DFT results

monoclinic Ga2Ti2O7(110) slab (No. 15) by DFT (r2SCAN) (remark: perhaps lowered by a distortion) -> surface energy σ 0.96 J/m^2
orthorhombic MgCdZn3O5(120) slab (No. 33) by DFT (r2SCAN) -> surface energy σ 1.10 J/m^2